crystal & symmetry & functional & density [g/cc] & formation energy ΔEcp relative to the most competing phases [meV atom⁻¹] & atomisation energy per atom [eV atom⁻¹] & density of states at the Fermi level [per eV per atom] \\
\hline
rhombohedral Mn3RhGe4 & R3 & r²SCAN & 8.11 & 95 & 4.01 & 0.39 \\